With RPBE, we obtain for BaPb<sub>2</sub>As<sub>2</sub>O<sub>8</sub> [P1, no. 1] (remark: doubtful: it includes the strain energy of another functional's geometry) a ΔH<sub>mix</sub> relative to Pb<sub>3</sub>As<sub>2</sub>O<sub>8</sub> (C2) and Ba<sub>3</sub>As<sub>2</sub>O<sub>8</sub> (C2) of 2.88 meV per atom.